DFT results

Within ωB97M-V//ωB97X-D3(BJ), the pre-reactive complex in the gas-phase reaction of HfI₄ with SiF(OSiH₃)₃ to give HfFI₃ and SiI(OSiH₃)₃ (singlet; second reactant: a molecular model of a fluoride; surface modeled: silica) (remark: not checked against measurements) is found to have a ΔH_298 with respect to the isolated reactants of -46.9 kJ/mol. Within PBE0-D3(BJ)//ωB97X-D3(BJ), the product complex of the gas-phase reaction Ru(C2H5)Cp(CO)2 + Si(O)(OSiH3)3 → Ru(C2H4)Cp(CO)2 + Si(OH)(OSiH3)3 (doublet; second reactant: a molecular model of a non-bridging oxygen, which is an Si-O radical; surface modeled: silica) (remark: not checked against measurements) is found to have a ΔH_298 with respect to the isolated reactants of -159.0 kJ/mol. Within ωB97M-V//ωB97X-D3(BJ), the pre-abstraction complex for TiCl₄ + SiCl₃ → TiCl₃ + SiCl₄ (gas phase) (calculated as a doublet) (remark: not checked against measurements) is found to have a ΔH_298 with respect to the isolated reactants of -15.0 kJ/mol. Within ωB97M-V//ωB97X-D3(BJ), the reactant complex of the gas-phase ligand exchange Ti(N(CH3)2)4 + AlCl3 → Ti(N(CH3)2)3Cl + Al(N(CH3)2)Cl2 (spin multiplicity 1) (remark: not checked against measurements) is found to have a ΔH_298 with respect to the isolated reactants of -189.9 kJ/mol. Within ωB97M-V//ωB97X-D3(BJ), the reactant complex (RC) for the ligand-exchange reaction Rh(CH₂CHCH₂)(CO)₂ + Al(CH₃)₃ → Rh(CH₃)(CO)₂ + Al(CH₂CHCH₂)(CH₃)₂ in the gas phase (spin multiplicity 1) (remark: not checked against measurements) is found to have a ΔH_298 with respect to the isolated reactants of -58.0 kJ/mol. Within r2SCAN-D4//ωB97X-D3(BJ), the reactant complex of the gas-phase ligand exchange Pt(MeCp)(CH3)3 + AlCl3 → Pt(MeCp)(CH3)2Cl + Al(CH3)Cl2 (singlet) (remark: not checked against measurements) is found to have a ΔH_298 with respect to the isolated reactants of -49.9 kJ/mol. the product complex for the gas-phase abstraction reaction ReCl₅ + SiH₃ → ReCl₄ + SiH₃Cl (quartet spin state) was studied in PW6B95-D3(BJ)//ωB97X-D3(BJ) (remark: not checked against measurements; strong spin-orbit coupling is left out), where its ΔH_298 with respect to the isolated reactants equals -231.9 kJ/mol. the reactant complex of the gas-phase abstraction Ru(C2H5)Cp(CO)2 + OH → Ru(CH3CH)Cp(CO)2 + H2O (calculated as a doublet) was studied in PW6B95-D3(BJ)//ωB97X-D3(BJ) (remark: not checked against measurements), where its ΔH_298 with respect to the isolated reactants equals -13.0 kJ/mol. Within ωB97M-V//ωB97X-D3(BJ), the reactant complex of the gas-phase abstraction RuCl4 + H → RuCl3 + HCl (doublet) (remark: not checked against measurements; a ground state's spin is unsure; spin-contaminated) is found to have a ΔH_298 with respect to the isolated reactants of -115.7 kJ/mol. Within PBE0-D3(BJ)//ωB97X-D3(BJ), the reactant complex (RC) for the ligand-exchange reaction RhCl₃ + BH₃ → RhHCl₂ + BH₂Cl in the gas phase (spin multiplicity 1) (remark: not checked against measurements; a ground state's spin is unsure) is found to have a ΔH_298 with respect to the isolated reactants of -97.7 kJ/mol. the product complex for the gas-phase abstraction reaction InF₃ + SiH₃ → InF₂ + SiH₃F (calculated as a doublet) was studied in ωB97M-V//ωB97X-D3(BJ) (remark: not checked against measurements), where its ΔH_298 with respect to the isolated reactants equals -246.3 kJ/mol. Within r2SCAN-D4//ωB97X-D3(BJ), the complexed product pair [MoO(OSiH₂OSiH₂OH)F₃···HF] from the reaction of MoOF₄ with HOSiH₂OSiH₂OH in the gas phase (singlet; second reactant: a molecular model of a pair of neighbouring silanols; surface modeled: silica) (remark: not checked against measurements) is found to have a ΔH_298 with respect to the isolated reactants of -83.5 kJ/mol. the reactant complex of the gas-phase abstraction Ru(dmbd)(CO)3 + NH2 → Ru(CH3C(CH2)C(CH2)CH2)(CO)3 + NH3 (doublet; dmbd: 2,3-dimethylbutadiene) was studied in ωB97M-V//ωB97X-D3(BJ) (remark: not checked against measurements), where its ΔH_298 with respect to the isolated reactants equals -12.3 kJ/mol. the reactant complex of the gas-phase reaction Zr(N(CH3)2)4 + cyclo[NHSiH2NHSiH2] → Zr(cyclo[NSiH2NHSiH2])(N(CH3)2)3 + HN(CH3)2 (singlet; second reactant: a molecular model of a silazane ring of two Si; surface modeled: silicon nitride) was studied in r2SCAN-D4//ωB97X-D3(BJ) (remark: not checked against measurements; a structure keeps a stray imaginary mode), where its ΔH_298 with respect to the isolated reactants equals -68.8 kJ/mol. an intermediate of the gas-phase silylation Rh(C2H4)2(acac) + SiH4 → Rh(C2H4)2(SiH3) + Hacac (singlet, whose only reacting bonds are the old Rh-O and the new Rh-Si; Hacac: acetylacetone (enol), acac: acetylacetonate) was studied in PBE0-D3(BJ)//ωB97X-D3(BJ) (remark: not checked against measurements), where its ΔH_298 with respect to the isolated reactants equals 2.4 kJ/mol. Within ωB97M-V//ωB97X-D3(BJ), the reactant complex of the gas-phase reaction HfCp2Cl2 + cyclo[OSiH2OSiH2OSiH2] → Hf(OSiH2OSiH2OSiH2Cl)Cp2Cl (singlet; second reactant: a molecular model of a siloxane ring of three Si; surface modeled: silica) (remark: not checked against measurements) is found to have a ΔH_298 with respect to the isolated reactants of -28.3 kJ/mol. the product complex of the gas-phase protolysis IrCp(CO)2 + HCl → IrCl(CO)2 + CpH (singlet) was studied in r2SCAN-D4//ωB97X-D3(BJ) (remark: not checked against measurements), where its ΔH_298 with respect to the isolated reactants equals -34.3 kJ/mol. Within PW6B95-D3(BJ)//ωB97X-D3(BJ), the Co(CH₂CHCH₂)(CO)₂···NH₃ precursor complex on the gas-phase oxidative-addition pathway to CoH(CH₂CHCH₂)(NH₂)(CO)₂ (spin multiplicity 1) (remark: not checked against measurements) is found to have a ΔH_298 with respect to the isolated reactants of -27.6 kJ/mol. Within r2SCAN-D4//ωB97X-D3(BJ), the reactant complex (RC) for the ligand-exchange reaction WO₂Cl₂ + Zn(C₂H₅)₂ → WO₂(C₂H₅)Cl + Zn(C₂H₅)Cl in the gas phase (spin multiplicity 1) (remark: not checked against measurements) is found to have a ΔH_298 with respect to the isolated reactants of -23.4 kJ/mol. the product complex of the gas-phase ligand exchange NbCl5 + AlH3 → NbHCl4 + AlH2Cl (singlet) was studied in r2SCAN-D4//ωB97X-D3(BJ) (remark: not checked against measurements), where its ΔH_298 with respect to the isolated reactants equals -161.9 kJ/mol. Within r2SCAN-D4//ωB97X-D3(BJ), the product complex of the gas-phase reaction Si(OCH3)3(CH2CH2CH3) + Si(OH)2(OSiH3)2 → Si(OCH3)2(CH2CH2CH3)(OSi(OH)(OSiH3)2) + CH3OH (singlet; second reactant: a molecular model of a geminal silanol; surface modeled: silica) (remark: not checked against measurements) is found to have a ΔH_298 with respect to the isolated reactants of -76.0 kJ/mol. the reactant complex (RC) for the insertion reaction HfI₄ + SiCl₂ → Hf(SiCl₂I)I₃ in the gas phase (spin multiplicity 1) was studied in r2SCAN-D4//ωB97X-D3(BJ) (remark: not checked against measurements), where its ΔH_298 with respect to the isolated reactants equals -37.8 kJ/mol. the reactant complex of the gas-phase reaction HfCpCl3 + HOSiH2OSiH2OH → Hf(OSiH2OSiH2OH)CpCl2 + HCl (singlet; path: proton relay through the neighboring OH; second reactant: a molecular model of a pair of neighbouring silanols; surface modeled: silica) was studied in PW6B95-D3(BJ)//ωB97X-D3(BJ) (remark: not checked against measurements), where its ΔH_298 with respect to the isolated reactants equals -98.2 kJ/mol. the InClF₂···Al(CH₃)₂F product complex formed by gas-phase ligand exchange between InF₃ and Al(CH₃)₂Cl (spin multiplicity 1) was studied in PBE0-D3(BJ)//ωB97X-D3(BJ) (remark: not checked against measurements), where its ΔH_298 with respect to the isolated reactants equals -268.0 kJ/mol.